First-principles data

B$_{4}$AlSbAs$_{4}$ (Cm), shear strain of +4.5% between the [010] and [001] directions
functional: GGA-PBE
remark: doubtful
mean electron effective mass: 0.40 m_e

Sc3GaO6 (R3), at 4 GPa
functional: LDA
mean electron effective mass: 1.80 m_e